DFT results

1. SbNbBi2I2 (space group P-6m2): PW91 density of states within about 0.2 eV of the Fermi energy 0.721 states/eV per atom
2. FeCrBP (space group Pmn2₁): r2SCAN density of states within about 0.2 eV of the Fermi energy 0.470 states/eV per atom, near-EF spin polarization 5.25 %, largest local spin magnetic moment μ_spin 1.567 μ_B
3. Ge₂V₂Te₅ (space group P3̄m1), (0001)-plane biaxial strain: -0.5%: rVV10 density of states within about 0.2 eV of the Fermi energy 0.846 states/eV per atom, near-EF spin polarization 95.03 %, largest local spin magnetic moment μ_spin 2.022 μ_B, ΔE vs. the undeformed cell 0.420 meV/atom, average in-plane stress (tensile positive) -0.346 GPa
4. NiPtMn₆N₂ (space group P4/mmm), (001)-plane biaxial strain: +2.4%: r²SCAN+rVV10 density of states within about 0.2 eV of the Fermi energy 1.255 states/eV per atom, ΔE vs. the undeformed cell 23.67 meV/atom, average in-plane stress (tensile positive) 15.04 GPa
5. Co₄Mn₂GeSb (space group R3̄m), (0001)-plane biaxial strain: -1%: PBEsol density of states within about 0.2 eV of the Fermi energy 0.481 states/eV per atom, near-EF spin polarization 1.97 %, largest local spin magnetic moment μ_spin 3.068 μ_B
6. BaMnPbBi (space group Imm2), +3.6% uniaxial strain along [001], other dimensions held: PBE density of states within about 0.2 eV of the Fermi energy 0.602 states/eV per atom, near-EF spin polarization -1.38 %, largest local spin magnetic moment μ_spin 3.870 μ_B, ΔE vs. the undeformed cell 3.887 meV/atom, σ_uniaxial (tensile > 0) 1.150 GPa
7. NbZrN₂ (space group P4/mmm): r²SCAN+rVV10 density of states within about 0.2 eV of the Fermi energy 0.428 states/eV per atom
8. ZrHf₂Se₄Te₂ (space group P3m1): PBEsol density of states within about 0.2 eV of the Fermi energy 0.205 states/eV per atom